Compound; System; Theory; Remark; Result
ScF3(100) (5-fold-coordinated site); top Sc atom (originally bonded to 5 F) carrying 2 py (py = pyridine), 1.62 nm² cell; r2SCAN+rVV10; a state may be metastable; "atoms-in-molecules (AIM) Bader charge of Sc 2.25 e; sum of the Bader charges of the ligands 0.19 e; outward shift of the Sc atom 0.29 Å; length of the shortest bond between Sc and a surface atom 2.01 Å; Nb(Sc–surface), remaining 5"
clean (11-20) surface of GaN; reaction Sc (adatom) + Ga (top layer) → Sc (top layer) + Ga (adatom) (incorporation of an adatom), 1.14 nm² cell; r2SCAN+rVV10; includes a rearrangement of the surface; "Bader charge of the Sc atom (as an adatom) 1.66 e; Bader charge of the Sc atom (in the top layer) 1.89 e"
ferroelectric orthorhombic zirconia; scandium atom occupying a zirconium lattice site; DFT-r2SCAN; -; "QTAIM charge of the Sc atom with the defect in the +1 charge state 2.11 e; QTAIM charge of the Sc atom with the defect in the -1 charge state 2.14 e"
indium phosphide (InP); scandium atom occupying an indium lattice site; r2SCAN+rVV10; -; QTAIM charge of the Sc atom with the defect in the 0 charge state 1.73 e